Calculated properties

orthorhombic Mn2CoRu3Sn2 [Fmmm] was studied in PBEsol, where its enthalpy of mixing ΔH_mix from the P4/mmm end members MnCo2Sn and MnRu2Sn equals 34.16 meV/atom, its Poisson's ratio from the Hill-averaged bulk and shear moduli equals 0.298, its longitudinal acoustic velocity (polycrystalline average) equals 5.743 km/s, its transverse sound velocity vt of the polycrystalline aggregate equals 3.080 km/s and its elastic Debye temperature θD equals 422.1 K.